Simulation summary

formula	case	theory	remark	work function of the uncoated surface [eV]
bare Al(111) substrate	ordered monolayer of the carboxylic acid C11H5F17O2 (R-COOH → RCOO* + ½ H2, R = 1H,1H,2H,2H-perfluorodecyl), areal density 3.63 nm⁻², 1-molecule supercell	r2SCAN+rVV10 on rev-vdW-DF2 geometries	not checked against measurements	4.17